Rh7Ir [#225] | rMS-RPBEl | density of states within about 0.2 eV of the Fermi energy: 1.229 states/eV per atom
Pt2RhAl [P4/mmm] | PBEsol | density of states within about 0.2 eV of the Fermi energy: 0.650 states/eV per atom | Fermi velocity averaged over the Fermi surface: 4.986 10⁵ m/s | Hill shear modulus: 115.3 GPa | E_VRH: 300.1 GPa | stiffness matrix element C11: 354.9 GPa | stiffness matrix element C12: 217.1 GPa